First-principles data

orthorhombic Ni$_{2}$PAs (Amm2, no. 38), Amm2 order with 61% unlike pairs by DFT (PBEsol) -> cell volume per atom 13 Å³/atom
orthorhombic In$_{2}$GaSb$_{2}$Bi (Imm2, no. 44), -3% uniaxial strain along [001] by DFT (PBEsol) -> cell volume per atom 33 Å³/atom